When Ga<sub>5</sub>Ca<sub>2</sub>Ge in Cmcm, #63 is calculated with r2SCAN, the number of electrons in occupied 4p states per Ge atom is 3.4 and the centroid of the occupied Ge 4p PDOS (E<sub>F</sub> = 0) is -2.91 eV.
We ran r2SCAN on Pt<sub>12</sub>Co<sub>6</sub>Fe in R-3, #148 and found that its number of electrons in occupied 3d states per Fe atom is 6.4, its centroid of the occupied Fe 3d PDOS (E<sub>F</sub> = 0) is -3.78 eV, its number of electrons in occupied 3d states per Co atom is 7.6, its centroid of the occupied Co 3d PDOS (E<sub>F</sub> = 0) is -2.77 eV, its number of electrons in occupied 5d states per Pt atom is 9.0 and its centroid of the occupied Pt 5d PDOS (E<sub>F</sub> = 0) is -3.64 eV.
We ran r2SCAN on RhNi<sub>3</sub>Ca<sub>2</sub>Ge<sub>4</sub> in P-4m2, #115 and found that its number of electrons in occupied 4p states per Ge atom is 3.2 and its centroid of the occupied Ge 4p PDOS (E<sub>F</sub> = 0) is -3.43 eV.
When In<sub>2</sub>IrY<sub>5</sub> in Pnma, #62 is calculated with r2SCAN, the number of electrons in occupied 5p states per In atom is 2.6 and the centroid of the occupied In 5p PDOS (E<sub>F</sub> = 0) is -1.46 eV.